First-principles data

BiSbTe3, freestanding sheet | vdW-DF-cx (remark: doubtful) | ionisation energy: 5.13 eV
VSe2 (vanadium diselenide), freestanding sheet | GGA-PBEsol | ionisation energy: 5.56 eV
In3GaS4, freestanding sheet | GGA-PBEsol (remark: doubtful) | ionisation energy: 6.43 eV
In3GaSe3S, freestanding sheet, both in-plane lattice constants changed by +1.2% | revPBE+D3(BJ) | ionisation energy: 5.94 eV